Compound	Symmetry	Case	experiment	Theory	Remark	Result
cubic LuSc<sub>3</sub>O<sub>6</sub>	No. 206	-	-	PBE0	-	static dielectric constant ε<sub>0</sub> 15.2
rhombohedral Li<sub>4</sub>In<sub>7</sub>AlGe<sub>4</sub>Sb<sub>4</sub>	No. 160	-	-	r2SCAN+rVV10	-	shear modulus 30 GPa; Young's modulus (Y) 74 GPa
monoclinic In<sub>11</sub>HfSn<sub>4</sub>O<sub>24</sub>	No. 5	wavelength: 633, thickness: 10	-	r2SCAN+rVV10, from the optical spectrum	-	conduction-electron plasma energy 1.21 eV
Pb7Bi4Se13	C2/m	-	-	Boltzmann equation in r2SCAN+rVV10	-	off-diagonal share of the lattice thermal conductivity at 300 K from r2SCAN Boltzmann transport 42.00 %; lattice thermal conductivity anisotropy ratio κ<sub>max</sub>/κ<sub>min</sub> at 300 K (BTE, r2SCAN) 2.59; minimum over directions of the lattice thermal conductivity κ<sub>l</sub> at 300 K from r2SCAN Boltzmann transport 0.36 W/m·K; average phonon linewidth-to-frequency ratio at 300 K from the Boltzmann transport equation with r2SCAN 6.31 %; Tr(κ<sub>L</sub>)/3 at 300 K from DFT (r2SCAN) and the Boltzmann transport equation 0.64 W/m·K
tetragonal Ge<sub>2</sub>SbO<sub>6</sub>	No. 136	-	-	r2SCAN, for the best-conducting or the mean polarisation	-	ħω_p of the lowest plasmon (most conductive polarisation or polarisation average) 1.37 eV
monoclinic strontium peroxide	No. 15	-	SrO2 (tetragonal, I4/mmm): density 4.71 g/cm³ (X-ray density)	r2SCAN+rVV10	-	calculated density 4.54 g/cm³; E<sub>hull</sub> (compound itself excluded from the hull) 9 meV per atom; energy of cohesion 4.70 eV atom⁻¹
Ruddlesden-Popper barium orthostannate	No. 139	-	-	DFT-r2SCAN	-	magnetic moment per atom 0.00 μ_B/atom
γ-nickel orthosilicate	-	temperature: 300	-	Boltzmann equation in PET-OMat, on a structure that the potential relaxed and DFT didn't	without scattering by spins	orientationally averaged κ<sub>ph</sub> at T = 300 K from the BTE with MLIP force constants 24.73 W/m·K; MLIP-BTE lattice thermal conductivity κ<sub>L</sub> in the best-conducting direction at 300 K 24.73 W/m·K; lowest principal lattice thermal conductivity (LTC) at 300 K from a phonon BTE calculation with a machine learning potential (MLP) 24.73 W/m·K; ratio of κ<sub>L</sub> along the most conductive direction to that along the least conductive at 300 K (Boltzmann transport, ML interatomic potential) 1.00; isotopically pure mean κ<sub>L</sub> at 300 K (MLIP, BTE) 25.34 W/m·K; κ<sub>ph</sub>(300 K) along a from Boltzmann transport with a machine-learned force field 24.73 W/m·K
tetragonal TlCuO	No. 119	temperature: 600, bands: hse06, carriers: electrons, doping: 19	-	phonons at Γ and the response to a field (r2SCAN+U)	-	static dielectric constant ε<sub>s</sub> (AMSET input) 13.5; effective PO phonon energy ħω_PO 22 meV
CuAu-ordered In<sub>0.5</sub>Ga<sub>0.5</sub>P	-	-	-	ensemble Monte Carlo (on r2SCAN's valleys corrected by HSE06)	-	(v<sub>peak</sub> − v<sub>d</sub>(2E_peak))/v<sub>peak</sub> for electrons 10 %; electron peak velocity v<sub>peak</sub> 1.78 10⁷ cm/s; field E at which electron v<sub>d</sub> reaches 90% of v<sub>max</sub> 8.8 kV/cm; μ<sub>e</sub> along the field (Monte Carlo) 3400 cm²/Vs; mean electron energy ⟨E⟩ (F = 100 kV/cm) 0.578 eV; electron ⟨v⟩ over the first 50 nm travelled at F = 100 kV/cm 3.56 10⁷ cm/s
orthorhombic RbBa<sub>2</sub>GaSe<sub>4</sub>	No. 62	temperature: 300	-	DFT-r2SCAN	-	κ<sub>ph</sub> ∥ c (300 K, BTE, r2SCAN) 0.40 W/m·K
(2 0 -1)-oriented monoclinic GaCr<sub>5</sub>Se<sub>8</sub> surface	No. 12	-	-	DFT-r2SCAN	-	surface energy 0.28 J m-2
VNiB3	Cmcm	-	-	DFT-r2SCAN	-	bulk modulus 287 GPa
Li3Co4Si8	Pm-3m	(111) surface, no spin	-	DFT-PBEsol	-	surface energy 0.98 J m-2
hexagonal Sc<sub>4</sub>Be<sub>3</sub>Si<sub>5</sub>	No. 187	spin-orbit: if heavy	-	DFT-r2SCAN	-	r2SCAN resistivity of a square wire of width 8 nm at 300 K, including any spin-orbit correction 34.3 μΩ·cm
hexagonal ScAlCO	No. 186	-	-	TASK	-	calculated min. direct gap minus E<sub>g</sub> (TASK mGGA) 1.27 eV
orthorhombic SrMg<sub>5</sub>Pd	No. 63	spin-orbit: if heavy	-	phonons alone in r2SCAN, at 300 K	-	phonon-limited electrical resistivity at 300 K (r2SCAN, including any spin-orbit correction) 13.86 μΩ·cm; electron MFP at 300 K (r²SCAN, incl. SOC correction if any) 13.3 nm
Be4SbO7	F-43m	-	-	DFT-r2SCAN	-	E<sub>form</sub> -2.34 eV atom⁻¹
SrCuPt2O6	Cmmm	-	-	r2SCAN+U	-	maximum on-site magnetic moment 0.59 μ_B; magnetization 0.00 T; min(E<sub>non</sub>-FM) − E<sub>FM</sub> -5 meV per magnetic atom
rhombohedral NaBa<sub>3</sub>RuS<sub>6</sub>	No. 167	-	-	DFT-r2SCAN	-	maximum on-site magnetic moment 1.74 μ_B; magnetization 0.00 T; min(E<sub>non</sub>-FM) − E<sub>FM</sub> -22.1 meV per magnetic atom
Ca2ScTaO6	P21/m	(10-1) surface	-	DFT-r2SCAN	-	IP 5.25 eV
monoclinic Cs<sub>4</sub>ZnGa<sub>2</sub>SnTe<sub>8</sub>	No. 9	-	-	DFT-r2SCAN	-	bulk modulus 18 GPa
rhombohedral FeVO<sub>3</sub>	No. 161	-	-	r2SCAN+U with independent particles and r2SCAN+U's gap, where absorption reaches 1 per μm	by direct transitions alone, 0.22 eV above the indirect gap	absorption onset (α = 1 μm⁻¹) 1.31 eV
(1 1 1)-oriented orthorhombic HfTa<sub>8</sub>MoGa<sub>2</sub> surface	No. 66	-	-	DFT-r2SCAN	-	electron work function 3.81 eV